Calculated properties

orthorhombic Ti2Co7 (Fmmm) | r²SCAN+rVV10 (remark: doubtful) | near-Fermi-level density of states (DOS, window half-width ≈ 0.2 eV): 0.878 states/eV per atom | spin polarisation of the electronic states near the Fermi level: -46.66 % | maximum atom-resolved spin moment: 1.819 μB
rhombohedral Cd4GeTe5 (R-3m) | r²SCAN | near-Fermi-level density of states (DOS, window half-width ≈ 0.2 eV): 0.215 states/eV per atom
hexagonal Ni2AgCuIn2 (P-6m2) | r²SCAN | near-Fermi-level density of states (DOS, window half-width ≈ 0.2 eV): 0.471 states/eV per atom
TaWIr6 (P-6m2) | r²SCAN | near-Fermi-level density of states (DOS, window half-width ≈ 0.2 eV): 0.441 states/eV per atom
ZrTiVN3 (P3m1), -4.5% biaxial strain in the (11-20) plane, other dimensions held | GGA-PBEsol | near-Fermi-level density of states (DOS, window half-width ≈ 0.2 eV): 0.462 states/eV per atom | strain energy E_s: 98.93 meV atom⁻¹ | average in-plane stress (tensile positive): -39.49 GPa
monoclinic MoNbAs3 (C2/m), -2.4% biaxial strain in the (100) plane | r²SCAN+D3(BJ)-ATM | near-Fermi-level density of states (DOS, window half-width ≈ 0.2 eV): 0.463 states/eV per atom
Ta2AlC MAX phase, at 5 GPa | HSE06 | near-Fermi-level density of states (DOS, window half-width ≈ 0.2 eV): 0.270 states/eV per atom
orthorhombic Mo2Co3Al (Cmmm), at 6 GPa | vdW-DF-cx | near-Fermi-level density of states (DOS, window half-width ≈ 0.2 eV): 0.777 states/eV per atom
tetragonal TiNb2Al (P42/mmc) | LDA | near-Fermi-level density of states (DOS, window half-width ≈ 0.2 eV): 1.343 states/eV per atom
CsCl-type InLa (Pm-3m), on the lattice of MgLa | GGA-PBEsol | near-Fermi-level density of states (DOS, window half-width ≈ 0.2 eV): 0.574 states/eV per atom | mean Fermi speed: 3.318 10⁵ m/s | G_Hill: 20.71 GPa | Hill Young's modulus E_H: 54.86 GPa | elastic stiffness c11: 62.30 GPa | elastic stiffness c12: 47.18 GPa
orthorhombic Y4CdAuZn2 (Pmm2) | BLYP | near-Fermi-level density of states (DOS, window half-width ≈ 0.2 eV): 0.939 states/eV per atom
CaLa2RhO6 (R-3) | OFR2 (remark: doubtful: the average over energy may be far from the value at the Fermi level itself, and can even change the other way) | near-Fermi-level density of states (DOS, window half-width ≈ 0.2 eV): 0.522 states/eV per atom
β-MoGe2 (I4/mmm) | N12-SX | near-Fermi-level density of states (DOS, window half-width ≈ 0.2 eV): 0.073 states/eV per atom
tetragonal HfRh6Sn (P4/mmm) | PBEsol+SOC | near-Fermi-level density of states (DOS, window half-width ≈ 0.2 eV): 0.895 states/eV per atom
MgInB4 (P6/mmm) | WC | near-Fermi-level density of states (DOS, window half-width ≈ 0.2 eV): 0.185 states/eV per atom
cubic Pt7Co (Fm-3m) | HSE06 | near-Fermi-level density of states (DOS, window half-width ≈ 0.2 eV): 0.510 states/eV per atom | spin polarisation of the electronic states near the Fermi level: -13.00 % | maximum atom-resolved spin moment: 2.518 μB
cubic Pt7Cu (Fm-3m), +1% uniaxial strain along [111] | GGA-PBEsol | near-Fermi-level density of states (DOS, window half-width ≈ 0.2 eV): 1.220 states/eV per atom | strain energy E_s: 1.255 meV atom⁻¹ | uniaxial stress (tension positive): 2.775 GPa
rhombohedral VMn3Se6 (R-3), +1.6% biaxial strain in the (0001) plane, other dimensions held | r²SCAN | near-Fermi-level density of states (DOS, window half-width ≈ 0.2 eV): 0.497 states/eV per atom | spin polarisation of the electronic states near the Fermi level: 99.95 % | maximum atom-resolved spin moment: 4.193 μB | strain energy E_s: 4.186 meV atom⁻¹ | average in-plane stress (tensile positive): 1.983 GPa
monoclinic NbPt (P2/m), +2.25% shear strain between [001] and [010] | mBEEF | near-Fermi-level density of states (DOS, window half-width ≈ 0.2 eV): 0.502 states/eV per atom | strain energy E_s: 2.492 meV atom⁻¹ | shear stress: 2.235 GPa
TiV2NiSi2 (R-3m), -4.5% biaxial strain in the (0001) plane | r²SCAN (remark: doubtful: the average over energy may be far from the value at the Fermi level itself, and can even change the other way) | near-Fermi-level density of states (DOS, window half-width ≈ 0.2 eV): 0.808 states/eV per atom
Ba2Cd4InSi3 (P-4m2), on the lattice of Ba2Ag4InSi3 | mBEEF | near-Fermi-level density of states (DOS, window half-width ≈ 0.2 eV): 0.270 states/eV per atom
Ti2AlC MAX phase (P63/mmc), +2% uniaxial strain along [0001] | HSE06 | near-Fermi-level density of states (DOS, window half-width ≈ 0.2 eV): 0.240 states/eV per atom | strain energy E_s: 4.988 meV atom⁻¹ | uniaxial stress (tension positive): 5.620 GPa
tetragonal Nb3VRh4 (I4/mmm) | HSE06 | near-Fermi-level density of states (DOS, window half-width ≈ 0.2 eV): 0.709 states/eV per atom
hexagonal ZrTiGe (P-62m), at 10 GPa | LDA | near-Fermi-level density of states (DOS, window half-width ≈ 0.2 eV): 0.683 states/eV per atom